Computed values

- clean Si(100)-p(2×2) surface with asymmetric dimers, surface Si atom (bonded to 3 Si, and to Al of the adsorbate; 0.1 Å below the adsorbate-free surface's top heavy atom; one of 2 alike) beside reacted AlEt3 (split into C4H10Al (on Si) and C2H5 (on Si)), surface coverage 0.85 nm⁻²: HSE06 ΔSCF on r2SCAN+rVV10 geometries (remark: its lab check passed, but had no case like this; other products may be lower) Si 2p3/2 XPS binding energy referred to the vacuum level of the surface before adsorption and calibrated to a single measured peak 103.70 eV, Si 2p3/2 chemical shift referenced to the substrate's own Si 2p3/2 line -0.59 eV